DFT results

gas-phase reaction InEt2(hmds) + H2O → InEt2(OH) + SiMe3(NHSiMe3), hmds: bis(trimethylsilyl)amido by PBE0-D3(BJ) → magnitude of the imaginary vibrational frequency at the first-order saddle point 1053 cm^-1, d(O-H) of the breaking bond in the transition state 1.207 Å, d(In-N) of the breaking bond in the transition state 2.284 Å, N···H separation in the TS structure for the nascent bond 1.315 Å, In···O separation in the TS structure for the nascent bond 2.226 Å